Simulation summary

Calculations on trigonal Be2CaP2 (P-3m1, no. 164) with r2SCAN meta-GGA yield a density of 2.49 g/cm³, an energy above competing phases of -120 meV/atom and a cohesive energy of 4.15 eV/atom.

With r2SCAN meta-GGA, we obtain for hP16-WB3 (P6_3/mmc, no. 194) a density of 9.81 g/cm³, an energy above competing phases of 11 meV/atom, a cohesive energy of 6.94 eV/atom and a states at Fermi level of 0.06 per eV per atom.

With r2SCAN+D4, we obtain for hexagonal MoWSe4 (P-6m2, no. 187) a density of 7.27 g/cm³ and an energy above competing phases of 23 meV/atom.

With r2SCAN meta-GGA, we obtain for Ra2CuZn (R3m) a density of 5.97 g/cm³, an energy above competing phases of 16 meV/atom, a cohesive energy of 2.13 eV/atom and a states at Fermi level of 0.74 per eV per atom.

With r2SCAN+rVV10, we obtain for CsCuMoSe4 (I-4) a density of 5.07 g/cm³, an energy above competing phases of 4 meV/atom and a cohesive energy of 3.85 eV/atom.

Calculations on orthorhombic AlGa2InSb4 (Pmn2_1, no. 31) with r2SCAN+rVV10 yield a density of 5.30 g/cm³, an energy above competing phases of 24 meV/atom and a cohesive energy of 3.14 eV/atom.

Calculations on tetragonal Al2Ga2Li (I4/mmm, no. 139) with r2SCAN meta-GGA yield a density of 3.59 g/cm³, a cohesive energy of 3.04 eV/atom and a states at Fermi level of 0.174 per eV per atom.

With r2SCAN+rVV10, we obtain for TaNbS4 (P-3m1) a density of 5.72 g/cm³, an energy above competing phases of 32 meV/atom, a cohesive energy of 5.75 eV/atom and a states at Fermi level of 0.58 per eV per atom.

With r2SCAN+U, we obtain for trigonal RhCoNa2O4 (P-3m1, no. 164) a density of 5.57 g/cm³ and an energy above competing phases of 52 meV/atom.

With r2SCAN+rVV10, we obtain for artroeite (PbAlO2H2F3) a density of 5.58 g/cm³, an energy above competing phases of -14 meV/atom and a cohesive energy of 4.67 eV/atom. In experiments on it, the density is 5.36 g/cm³ (artroeite, single crystal, specific gravity).

Calculations on rhombohedral WP2H (R-3m, no. 166) with r2SCAN+rVV10 yield a density of 6.95 g/cm³, an energy above competing phases of 62 meV/atom and a cohesive energy of 4.71 eV/atom.

Calculations on hexagonal Cd2PdSr6 (P-62m, no. 189) with r2SCAN meta-GGA yield a density of 4.15 g/cm³, an energy above competing phases of 35 meV/atom, a cohesive energy of 2.18 eV/atom and a states at Fermi level of 0.81 per eV per atom.

With r2SCAN meta-GGA, we obtain for triclinic VO2F (P1, no. 1) a density of 3.40 g/cm³, an energy above competing phases of -4 meV/atom and a cohesive energy of 5.45 eV/atom.

Calculations on tetragonal CaNa2SiO4 (I-4, no. 82) with r2SCAN meta-GGA yield a density of 2.61 g/cm³, an energy above competing phases of 66 meV/atom and a cohesive energy of 5.20 eV/atom. When CaNa2SiO4 (isometric, P213) is measured, the density is 2.79 g/cm³.

With r2SCAN+D4, we obtain for orthorhombic BiLiSeS (Cmc2_1, no. 36) a density of 5.52 g/cm³.

With r2SCAN+rVV10, we obtain for InAgCs2Cl6 double perovskite (Fm-3m, no. 225) a density of 4.11 g/cm³, an energy above competing phases of -20 meV/atom and a cohesive energy of 3.28 eV/atom.

With r2SCAN meta-GGA, we obtain for tetragonal Cu3LiS8 (P-4, no. 81) a density of 3.14 g/cm³, an energy above competing phases of 58 meV/atom, a cohesive energy of 3.35 eV/atom and a states at Fermi level of 0.17 per eV per atom.

Calculations on tetragonal Zn2GeSiAs4 (I-4, no. 82) with r2SCAN+rVV10 yield a density of 5.07 g/cm³, an energy above competing phases of 0 meV/atom and a cohesive energy of 3.30 eV/atom.

With r2SCAN meta-GGA, we obtain for trigonal NaCoC2O6 (P-31c, no. 163) a density of 3.45 g/cm³, an energy above competing phases of -25 meV/atom and a cohesive energy of 5.34 eV/atom.

Calculations on SrSb2 (P21/m) with r2SCAN+rVV10 yield a density of 5.74 g/cm³, an energy above competing phases of -7 meV/atom, a cohesive energy of 3.31 eV/atom and a states at Fermi level of 0.03 per eV per atom.

With r2SCAN+rVV10, we obtain for tetragonal VZnLiS4 (I-4, no. 82) a density of 2.76 g/cm³, an energy above competing phases of 121 meV/atom and a cohesive energy of 3.88 eV/atom.

Calculations on cubic TiO (Pm-3m, no. 221) with r2SCAN meta-GGA yield a density of 4.76 g/cm³, an energy above competing phases of 144 meV/atom, a cohesive energy of 6.42 eV/atom and a states at Fermi level of 0.57 per eV per atom. In the lab, TiO (phase not stated) shows a density of 4.88 g/cm³ and a cohesive energy of 6.4197 eV per atom (atomisation enthalpy at 298 K).

With r2SCAN meta-GGA, we obtain for Ca2AlNbO6 (P21/c) a density of 4.44 g/cm³, an energy above competing phases of -26 meV/atom and a cohesive energy of 6.41 eV/atom.

With r2SCAN+rVV10, we obtain for orthorhombic SnBrCl (Pnma, no. 62) a density of 4.56 g/cm³, an energy above competing phases of -13 meV/atom and a cohesive energy of 3.12 eV/atom.